Simulation summary

WO3 with an amorphous structure, reaction W-O + H2 → W-H + H-O of one molecule with one W-O bond, scission of a representative 2.02 Å bond, with 5 O around the attacked tungsten and 2 W subtending 170° at the leaving oxygen | PBE0-D3(BJ) on r2SCAN+rVV10 geometries (remark: not checked against measurements; a learned potential made the glass; its cells are open ones, with large voids; the search is unsure in glasses with a metal) | pre-reaction complex (PRC) formation energy from the free gas molecule and the empty glass host: -0.15 eV